Calculated properties

compound & case & theory & remark & result \\
\hline
a Ga vacancy with added 3 H near the interface of amorphous SiO2 on amorphous InGaZnO4 & 2.6 Å into the amorphous InGaZnO4 from interface 1 & HSE06 & one site in one model; includes a wider rearrangement of the stack; not checked against measurements & binding energy (positive if bound) relative to 3 free H atoms (charge +1 before and after) 12.56 eV; binding energy (positive if bound) relative to 3 free H atoms (charge 0 before and after) 14.23 eV; binding energy (positive if bound) relative to 3 free H atoms (Fermi level at mid-gap of amorphous InGaZnO4) 13.84 eV; binding energy (positive if bound) relative to 3 free H atoms (Fermi level at the CBM of amorphous InGaZnO4) 10.61 eV \\
Si vacancy holding 3 added H near the interface of SiO$_{2}$ on Si$_{0.75}$Ge$_{0.25}$(001) with the in-plane lattice of Si & 3.5 Å from interface 1 on the Si$_{0.75}$Ge$_{0.25}$ side & HISS & one site in one model; a nearby site is lower; a lower state of another sort isn't counted; includes a wider rearrangement of the stack; not checked against measurements & binding energy (positive if bound) relative to 3 free H atoms (charge 0 before and after) 9.53 eV; binding energy (positive if bound) relative to 3 free H atoms (charge -1 before and after) 9.33 eV; binding energy (positive if bound) relative to 3 free H atoms (Fermi level at the VBM of Si0.75Ge0.25) 9.53 eV; binding energy (positive if bound) relative to 3 free H atoms (Fermi level at mid-gap of Si0.75Ge0.25) 9.53 eV \\
Ga vacancy containing 3 extra H near the interface of an amorphous Al$_{2}$O$_{3}$ film on amorphous InGaZnO$_{4}$ & a-InGaZnO$_{4}$ side of interface 1, d = 2.2 Å & r²SCAN & one site in one model; an unsure charge correction; the passivant doesn't stay bonded at the defect; the defect moves or rebonds away from this site; its depth differs with its charge; not checked against measurements & binding energy (positive if bound) relative to 3 free H atoms (Fermi level at mid-gap of amorphous InGaZnO4) 13.36 eV; binding energy (positive if bound) relative to 3 free H atoms (Fermi level at the CBM of amorphous InGaZnO4) 11.55 eV \\